Calculated properties

Crystal  Symmetry  System  Functional  Remark  Result
InGaSe2  P3m1, trigonal  2D sheet, 1-layer  HSE  -  theoretical direct band gap 2.572 eV
Nb2AlN3  C2/m, monoclinic  S replacing N (S_N) (next to 3 Al and 3 Nb), site fraction 1/18  r²SCAN  doubtful: it includes the strain energy of another functional's geometry  substitution energy E_sub 2.3 eV